Calculated properties

| Formula | Symmetry | Functional | Formation enthalpy [eV/atom] |
|---|---|---|---|
| Al₅N₂P₃ | R3m | PET-OMat-S (machine-learned potential) | -0.63 |